With r2SCAN on r2SCAN+rVV10 geometries, we obtain for a surface Mo atom (bonded to H and 10 Mo; level with the adsorbate-free surface's top heavy atom; one of 6 alike) beside reacted AsH3 (split into As (on Mo) and 3 × H (on Mo)) on uncovered (110) face of molybdenum (adsorbed at an areal density of 0.89/nm²) (remark: other products may be lower) a net Bader charge of the molybdenum atom in the ground state of 0.12 e, a net Bader charge of the core-ionized molybdenum atom, core-hole charge included of -0.32 e and a spread of initial-state Mo 3d5/2 binding-energy shifts over like sites (maximum minus minimum) of 0.09 eV.